* Cu/InSe monolayer with one upper-face Se monovacancy (one Cu atom, no substrate), where the adatom comes to rest after approaching the upper face: r2SCAN+rVV10 (remark: this method missed its lab check) z (mid-plane of the sheet = 0) 2.44 angstrom
* one K atom on freestanding single-layer h-BN with an isolated N monovacancy, adsorption site on approach from below: r2SCAN+rVV10 (remark: this method missed its lab check) z (mid-plane of the sheet = 0) -2.64 angstrom
* single Mo atom on free-standing monolayer 1H-MoS2 with one S of the top layer substituted by O, adsorption site on approach from below: r2SCAN+rVV10 (remark: this method missed its lab check) z (mid-plane of the sheet = 0) -2.82 angstrom
* one ruthenium atom on an unsupported 1H-MoS2 monolayer with two neighbouring sulfur vacancies on the upper side, at the energy maximum along the penetration reaction coordinate: r2SCAN+rVV10 z (mid-plane of the sheet = 0) -2.02 angstrom, Bader effective charge of Ru, positive for electron loss 0.40 e, local magnetic moment on the Ru atom from Hirshfeld partitioning 1.02 μB, total magnetisation 2 μB, shortest Ru–S interatomic distance 2.19 angstrom, shortest Ru–Mo interatomic distance 2.24 angstrom
* one Li atom on free-standing monolayer 1T-HfS2 with one S vacancy in the upper face, where it lands from below: r2SCAN+rVV10 (remark: this method missed its lab check) z (mid-plane of the sheet = 0) -2.60 angstrom
* one Ne atom on free-standing monolayer 1H-MoS2 with O in place of one S of the upper face, at the transition state for passing through: r2SCAN+rVV10 (remark: bonds of the sheet break open; new bonds form within the sheet) height above the sheet's mid-plane -1.13 Å, lateral dist. to defect center 1.35 angstrom, Bader net charge Q_Ne -0.07 e, distance from the guest Ne to the nearest Mo atom in the sheet 2.32 angstrom, aperture expansion (mean in-plane nearest-neighbor displacement away from the guest) 1.44 angstrom, maximum atomic displacement Δr_max within the membrane 1.44 angstrom
* single Pt atom on unsupported 1H-phase MoS2 monolayer with a Mo vacancy and three of the S atoms bonded to it also missing, cut from the upper face, at the energy maximum along the penetration reaction coordinate: r2SCAN+rVV10 z (mid-plane of the sheet = 0) 1.26 angstrom, Bader effective charge of Pt, positive for electron loss -0.16 e, local magnetic moment on the Pt atom from Hirshfeld partitioning 0.00 μB, total magnetisation 0 μB, shortest Pt–S interatomic distance 2.27 angstrom, shortest Pt–Mo interatomic distance 2.68 angstrom
* one Cr atom on free-standing monolayer 1H-WSe2 with two neighbouring Se vacancies in the upper face, where it lands from below: r2SCAN+rVV10 (remark: this method missed its lab check) z (mid-plane of the sheet = 0) -3.15 angstrom
* single Hf atom on unsupported 1H-phase MoSe2 monolayer with a Mo vacancy and three of the Se atoms bonded to it also missing, cut from the upper face, where the adatom comes to rest after approaching the upper face: r2SCAN+rVV10 (remark: this method missed its lab check) z (mid-plane of the sheet = 0) -0.13 angstrom
* Cr/GaSe monolayer with one upper-face Se monovacancy (one Cr atom, no substrate), at the energy maximum along the penetration reaction coordinate: r2SCAN+rVV10 (remark: the highest hop lies on one face, not in the crossing) z (mid-plane of the sheet = 0) -3.27 angstrom, Bader effective charge of Cr, positive for electron loss 0.83 e, local magnetic moment on the Cr atom from Hirshfeld partitioning 4.24 μB, total magnetisation 4 μB, shortest Cr–Se interatomic distance 2.43 angstrom, shortest Cr–Ga interatomic distance 2.66 angstrom
* single Rh atom on free-standing monolayer 1H-TaS2 with one S of the top layer substituted by O, where the adatom comes to rest after approaching the upper face: rev-vdW-DF2 (remark: the same calculation in r2SCAN+rVV10 missed its lab check) z (mid-plane of the sheet = 0) 1.95 angstrom
* single Au atom on bicrystalline freestanding monolayer h-BN, 21.8° tilt boundary, 5-7 ring structure with N-N bonds, adsorption site on approach from below: r2SCAN+rVV10 (remark: this method missed its lab check) z (mid-plane of the sheet = 0) -2.49 angstrom